DFT results

crystal  case  theory  remark  result
fluorine-passivated Si(100)-2×1 surface with a single F on every dimer atom  C atom (in CH3; bonded to 3 H, and to Si of the surface) of reacted AlMe3 (split into C2H6AlF (with F from the slab, on F) and CH3 (on Si)), 0.85 nm⁻² coverage  PBEsol ΔSCF on r²SCAN+rVV10 geometries  not checked against measurements; other products may be lower  core-level C 1s binding-energy shift (relative to C bonded to 3 H and Al in gaseous AlMe3) 0.39 eV
slab model of the orthorhombic Pca21 Hf$_{0.5}$Zr$_{0.5}$O$_{2}$ (101) surface (free-standing, 8 cation layers)  polarized along c, alternating planes of hafnium and zirconium, F⁻ attached to the positive face and fluorine substituted for oxygen on the negative face, 2 of each per 37 Å²  r²SCAN+rVV10  the same calculation in HSE06 missed its lab check; it may have no barrier to the lower form; only metastable; the k-mesh can miss a band edge  ionisation energy (from the bulk band edge, polarization's positive face) 6.15 eV; ionisation energy (from the bulk band edge, polarization's negative face) 7.30 eV
bare Ru(0001)  reaction RuCpEt(CO)2 → C9H9O2Ru* + H* (by C-H scission; RuCpEt(CO)2 = dicarbonyl(cyclopentadienyl)(ethyl)ruthenium), 1.01 nm² cell, gas at 10 Pa  transition-state theory on rev-vdW-DF2//r²SCAN+rVV10  this method missed its lab check on sticking probabilities; a lower path may exist; with estimated vibrations  log10 of the net rate per site in s⁻¹, ignoring competing reactions (150 °C) 4.2; log10 of the net rate per site in s⁻¹, ignoring competing reactions (250 °C) 4.2; log10 of the net rate per site in s⁻¹, ignoring competing reactions (350 °C) 4.1; log10 of the net rate per site in s⁻¹, ignoring competing reactions (450 °C) 4.1
dried non-crystalline SiO$_{2}$ with strained, surface-exposed Si and free OH at an areal density of 1.4 nm⁻²  C atom (in C3H6O; bonded to 3 H and C; 0.3 Å above the adsorbate-free surface's top heavy atom) of reacted acetone (inserted into a surface Si-O bond), 0.69 nm⁻² coverage  r²SCAN ΔSCF on r²SCAN+rVV10 geometries  not checked against measurements; one small patch, and a learned potential made the glass; the surface is metastable, as it has a lower form; other products may be lower  core-level C 1s binding-energy shift (relative to C bonded to 3 H and C in gaseous acetone) -0.96 eV; initial-state part of the C 1s shift (relative to C bonded to 3 H and C in gaseous acetone) -0.07 eV; final-state (screening) part of the C 1s shift (relative to C bonded to 3 H and C in gaseous acetone) -0.89 eV